Calculated properties

Within r2SCAN+SOC, hole carriers in orthorhombic Ge2ON2 (No. 36) is found to have a Seebeck coefficient at 600 K (doping 1e+18 per cm³) of 774 μV/K, a Seebeck coefficient at 600 K (doping 1e+19 per cm³) of 576 μV/K, a Seebeck coefficient at 600 K (doping 1e+20 per cm³) of 380 μV/K and a Seebeck coefficient at 600 K (doping 1e+21 per cm³) of 199 μV/K.
Within HSE06+SOC, electron carriers in monoclinic Na5Hf2F13 (No. 12) is found to have a Seebeck coefficient at 600 K (doping 1e+18 per cm³) of -522 μV/K, a Seebeck coefficient at 600 K (doping 1e+19 per cm³) of -325 μV/K, a Seebeck coefficient at 600 K (doping 1e+20 per cm³) of -144 μV/K and a Seebeck coefficient at 600 K (doping 1e+21 per cm³) of -56 μV/K.
Electron carriers in monoclinic YS2 (No. 12) was studied in HSE06+SOC, where its Seebeck coefficient at 600 K (doping 1e+18 per cm³) equals -526 μV/K, its Seebeck coefficient at 600 K (doping 1e+19 per cm³) equals -332 μV/K, its Seebeck coefficient at 600 K (doping 1e+20 per cm³) equals -167 μV/K and its Seebeck coefficient at 600 K (doping 1e+21 per cm³) equals -100 μV/K.
Electrons in HgZnO2 (R-3m) was studied in r2SCAN+SOC (remark: The undoped crystal's own electrons and holes change the coefficient by 10 μV/K or more up to 10¹⁸ per cm³ at 900 K, and the second set's often at heavier doping and lower temperature too. Those values hang on the gap, and on giving electrons and holes the same relaxation time. r2SCAN usually makes a gap too narrow. HSE06 gives these bands a gap of 2.28 eV), where its Seebeck coefficient at 600 K (doping 1e+18 per cm³) equals -468 μV/K, its Seebeck coefficient at 600 K (doping 1e+19 per cm³) equals -274 μV/K and its Seebeck coefficient at 600 K (doping 1e+20 per cm³) equals -111 μV/K.
Within r2SCAN+SOC, electron carriers in monoclinic ZnSn2F6 (No. 14) is found to have a Seebeck coefficient at 600 K (doping 1e+18 per cm³) of -684 μV/K, a Seebeck coefficient at 600 K (doping 1e+19 per cm³) of -486 μV/K, a Seebeck coefficient at 600 K (doping 1e+20 per cm³) of -291 μV/K and a Seebeck coefficient at 600 K (doping 1e+21 per cm³) of -117 μV/K.
Within r2SCAN+SOC, electron carriers in orthorhombic Ba3Al2P4 (No. 62) is found to have a Seebeck coefficient at 600 K (doping 1e+18 per cm³) of -663 μV/K, a Seebeck coefficient at 600 K (doping 1e+19 per cm³) of -465 μV/K, a Seebeck coefficient at 600 K (doping 1e+20 per cm³) of -274 μV/K and a Seebeck coefficient at 600 K (doping 1e+21 per cm³) of -104 μV/K.
Within HSE06+SOC, hole carriers in wurtz-stannite Cu2CdSiSe4 is found to have a Seebeck coefficient at 600 K (doping 1e+18 per cm³) of 598 μV/K, a Seebeck coefficient at 600 K (doping 1e+19 per cm³) of 402 μV/K, a Seebeck coefficient at 600 K (doping 1e+20 per cm³) of 225 μV/K and a Seebeck coefficient at 600 K (doping 1e+21 per cm³) of 105 μV/K.
Hole carriers in monoclinic Na3B3O4(OH)4 (No. 9) was studied in r2SCAN+SOC (remark: The holes are so heavy that they may hop rather than move in bands, which the calculation assumes), where its Seebeck coefficient at 600 K (doping 1e+18 per cm³) equals 827 μV/K, its Seebeck coefficient at 600 K (doping 1e+19 per cm³) equals 629 μV/K, its Seebeck coefficient at 600 K (doping 1e+20 per cm³) equals 430 μV/K and its Seebeck coefficient at 600 K (doping 1e+21 per cm³) equals 230 μV/K.
Within r2SCAN+SOC, electrons in Cu2GeTe3 (Imm2) (remark: The undoped crystal's own electrons and holes change the coefficient by 10 μV/K or more up to 10²⁰ per cm³ at 300 K, up to 10²¹ at 600 K and up to 10²¹ at 900 K, and the second set's often at heavier doping and lower temperature too. Those values, of which some even have their sign reversed, hang on the overlap, and on giving electrons and holes the same relaxation time. r2SCAN can close a real gap) is found to have a Seebeck coefficient at 600 K (doping 1e+18 per cm³) of -1 μV/K, a Seebeck coefficient at 600 K (doping 1e+19 per cm³) of -2 μV/K, a Seebeck coefficient at 600 K (doping 1e+20 per cm³) of -6 μV/K and a Seebeck coefficient at 600 K (doping 1e+21 per cm³) of -29 μV/K.
Within r2SCAN+SOC, hole carriers in tetragonal Ca4SnS5 (No. 79) is found to have a Seebeck coefficient at 600 K (doping 1e+18 per cm³) of 656 μV/K, a Seebeck coefficient at 600 K (doping 1e+19 per cm³) of 457 μV/K, a Seebeck coefficient at 600 K (doping 1e+20 per cm³) of 257 μV/K and a Seebeck coefficient at 600 K (doping 1e+21 per cm³) of 46 μV/K.
Hole carriers in monoclinic AgOCN (No. 11) was studied in r2SCAN+SOC, where its Seebeck coefficient at 600 K (doping 1e+18 per cm³) equals 738 μV/K, its Seebeck coefficient at 600 K (doping 1e+19 per cm³) equals 540 μV/K, its Seebeck coefficient at 600 K (doping 1e+20 per cm³) equals 343 μV/K and its Seebeck coefficient at 600 K (doping 1e+21 per cm³) equals 155 μV/K.
Within r2SCAN+SOC, hole carriers in trigonal Ba2Zn2O2TeSe (No. 156) is found to have a Seebeck coefficient at 600 K (doping 1e+18 per cm³) of 487 μV/K, a Seebeck coefficient at 600 K (doping 1e+19 per cm³) of 289 μV/K and a Seebeck coefficient at 600 K (doping 1e+20 per cm³) of 103 μV/K.
Within r2SCAN+SOC, electrons in AuSiP (R3m) (remark: The undoped crystal's own electrons and holes change the coefficient by 10 μV/K or more up to 10¹⁸ per cm³ at 900 K, and the second set's often at heavier doping and lower temperature too. Those values hang on the gap, and on giving electrons and holes the same relaxation time. r2SCAN usually makes a gap too narrow. HSE06 gives these bands a gap of 1.34 eV) is found to have a Seebeck coefficient at 600 K (doping 1e+18 per cm³) of -491 μV/K, a Seebeck coefficient at 600 K (doping 1e+19 per cm³) of -298 μV/K and a Seebeck coefficient at 600 K (doping 1e+20 per cm³) of -137 μV/K.
Hole carriers in tetragonal Ru2Si3 was studied in HSE06+SOC, where its Seebeck coefficient at 600 K (doping 1e+18 per cm³) equals 472 μV/K, its Seebeck coefficient at 600 K (doping 1e+19 per cm³) equals 278 μV/K, its Seebeck coefficient at 600 K (doping 1e+20 per cm³) equals 116 μV/K and its Seebeck coefficient at 600 K (doping 1e+21 per cm³) equals 65 μV/K.
Holes in La2Te2S (Cmc21) was studied in HSE06+SOC, where its Seebeck coefficient at 600 K (doping 1e+18 per cm³) equals 650 μV/K, its Seebeck coefficient at 600 K (doping 1e+19 per cm³) equals 452 μV/K, its Seebeck coefficient at 600 K (doping 1e+20 per cm³) equals 261 μV/K and its Seebeck coefficient at 600 K (doping 1e+21 per cm³) equals 98 μV/K.
Within HSE06+SOC, holes in Rb2KBiF6 (Fm-3m) is found to have a Seebeck coefficient at 600 K (doping 1e+18 per cm³) of 772 μV/K, a Seebeck coefficient at 600 K (doping 1e+19 per cm³) of 573 μV/K, a Seebeck coefficient at 600 K (doping 1e+20 per cm³) of 375 μV/K and a Seebeck coefficient at 600 K (doping 1e+21 per cm³) of 174 μV/K.